Calculated properties

Calculations on IrSi (space group P6₃mc, no. 186) with GGA-PBEsol yield a formation energy per atom of -0.05 eV atom⁻¹. When IrSi (Pnma) is measured, the formation enthalpy is -128 kJ/mol, or -0.661 eV/atom (298 K).